Ga2Al2SbAs3 in Fmm2 | PBEsol | volume per atom 24.2 A^3/atom